According to LDA, Au_Zn in chalcopyrite-type zinc tin diphosphide (1-in-8 replacement) has a substitutional energy of 0.98 eV. At the r2SCAN level, P_N in rock-salt zirconium(III) nitride (1-in-16 replacement) shows a substitutional energy of 3.18 eV.